Simulation summary

## LiTiO(AsO4) [P21/c]
DFT-HSE06 results
theoretical band gap: 4.81 eV

## Hf5Ir2Cu3AlSn4 [Cmc21]
DFT-r2SCAN results
shear modulus: 67 GPa
modulus of elasticity: 171 GPa

## BaCaN [F-43m]
r²SCAN+rVV10 results
magnetic moment: 0.00 μB/atom

## Ca15Zn4BeO20 [P1]
r²SCANh results
cell volume per atom: 13.0 A^3/atom

## Cs2MgGeTe4 [Fddd]
DFT-HSE06 results
theoretical band gap: 1.36 eV

## Ba6Hf4Nb4O19 [I4/mmm]
DFT-r2SCAN results
formation energy: -3.29 eV/atom

## TiTa2AlB4 [P63/mmc]
DFT-r2SCAN results
shear modulus: 179 GPa
modulus of elasticity: 428 GPa

## BeWN2 [P63mc]
DFT-HSE06 results
theoretical Eg (direct): 2.05 eV
theoretical band gap with SOC: 1.78 eV

## Al4W5ReN12 [Amm2]
DFT-r2SCAN results
crystallographic density Dx: 10.72 g/cc
energy above the lowest-energy combination of other phases: 47 meV atom⁻¹
E_coh: 6.29 eV/atom
total DOS at the Fermi energy: 0.19 per eV per atom

## Ba10(AsO4)6(O2) [P-3]
DFT-r2SCAN results
theoretical band gap: 2.86 eV

## Sn5As6 [R-3m]
DFT-r2SCAN results
cell volume per atom: 24.2 A^3/atom

## Ru8Te13S3 [R3]
r²SCAN+rVV10 results
formation energy: -0.40 eV/atom

## FrRaSiPN4 [Cmc21]
G0W0@r²SCAN results
theoretical G0W0 band gap: 3.86 eV

## Pb2ThO4 [I4/mmm]
DFT-HSE06 results
theoretical band gap: 2.86 eV

## CsSeH [Pnna], (001) surface
DFT-r2SCAN results
ionization potential (semilocal DFT): 4.38 eV
electron affinity (semilocal DFT): 0.94 eV

## FeNiSb [F-43m]
DFT-r2SCAN results
cell volume per atom: 16.5 A^3/atom

## NaNbO2 [P63/mmc], H_i
r²SCAN, against HSE06's band edges results
donor level below the CBM: 0.92 eV
EA − EV: 1.62 eV
min(ET − EV, EC − ET) for the deepest defect level: 0.92 eV

## TcN2 [Pa-3]
DFT-r2SCAN results
formation energy: 0.36 eV/atom

## CsAg2S2 [I4/mmm]
DFT-r2SCAN results
cell volume per atom: 25.8 A^3/atom

## LiTlMgZnS4 [I-4]
DFT-HSE06 results
theoretical Eg (direct): 2.68 eV
theoretical band gap with SOC: 2.66 eV

## Er2RhSi3 [Fmmm]
r²SCAN+rVV10 results
formation energy: -0.99 eV/atom

## MgSnN2 [P-4m2]
r²SCAN+rVV10 results
shear modulus: 66 GPa
modulus of elasticity: 171 GPa

## 1T-ZrS2 [P-3m1], V_S×, S-rich conditions
r²SCAN+rVV10 results
formation energy E_f: 3.59 eV

## Na2Nd2Cu(BO3)3 [Ima2]
DFT-r2SCAN results
remark: 4f moments left out
magnetic moment: 0.00 μB/atom